compound; symmetry; system; functional; E_vac − E_F [eV]
hexagonal GaTi4N3; P63/mmc, No. 194; (10-10)-oriented surface; r2SCAN; 3.36
hexagonal ScZrS2; P63/mmc, No. 194; (20-21)-oriented surface; r2SCAN+rVV10; 4.00
orthorhombic Mn3B4; Immm, No. 71; (141)-oriented surface; r2SCAN; 4.44
orthorhombic LiMnC; Pbcm, No. 57; (100)-oriented surface; r2SCAN; 1.67